Computed values

compound & space group & case & method & remark & result \\
\hline
Sc5Ga2N7 & C2/m & - & DFT-LDA & doubtful: it includes the strain energy of another functional's geometry & energy of formation -1.7 eV/atom \\
TiMoSeTe3 & P3m1 & neutral Se vacancy (site 1 of 2), 36-atom cell, from the pure elements & r2SCAN+rVV10 & - & defect formation energy 3.0 eV \\
F6 Fe1 Zr1 & Fm$\bar{3}$m & neutral V$_{\mathrm{Fe}}$ center, 32 atoms per supercell & r2SCAN meta-GGA & doubtful: the run may have ended in a false, metastable or unconverged electronic or spin state & density of states within about 0.4 eV of the Fermi level 0.278 states/eV per atom; spin polarisation near the Fermi level -100 % \\
ordered Mg$_{0.2}$Zn$_{0.8}$O & Immm & (010) surface plane, 8.5-Å-thick slab & DFT-LDA & - & surface energy 1.0 J/m2 \\
Al1 Se2 Y3 & Immm & (001) surface plane, 6.3-Å-thick slab & r2SCAN meta-GGA & - & work function 2.9 eV \\
ZrTi4Mn & C2/m & - & DFT-LDA & - & density of states within about 0.4 eV of the Fermi level 1.069 states/eV per atom \\
Ga1 Ni2 Zr1 & - & film with its surfaces parallel to the (110) planes, roughly 8 Å in thickness, outermost Ga sites occupied by Ge & HSE03 & - & density of states within about 0.2 eV of the Fermi level 0.504 states/eV per atom \\
Fe4Cu3CdO12 & Im-3 & neutral Fe vacancy, 40-atom cell & PBEsol+DMFT & - & largest lasting moment of a d shell in the paramagnet 4.456 μB; largest instantaneous moment of a d shell 4.520 μB \\